First-principles data

a-SiO$_{2}$ surface terminated by 4.1 Si-CH$_{3}$ nm⁻², reaction BuSH → SBu* + H* (by S-H scission, opening one of the surface's Si-O bonds; BuSH = butanethiol), 1.45 nm² cell, gas at 10 Pa; transition-state theory on r2SCAN+rVV10 (remark: this method missed its lab check on sticking probabilities; may include the release of crowding strain; one patch of a glass that a learned potential made; the product can fall back, so it assumes a further step that takes 1 s; the slab may have a lower form); common logarithm of the net per-site reaction rate in s⁻¹ at 150 °C, competition from other reactions ignored: -13.1; common logarithm of the net per-site reaction rate in s⁻¹ at 250 °C, competition from other reactions ignored: -13.3; common logarithm of the net per-site reaction rate in s⁻¹ at 350 °C, competition from other reactions ignored: -13.4; common logarithm of the net per-site reaction rate in s⁻¹ at 450 °C, competition from other reactions ignored: -13.5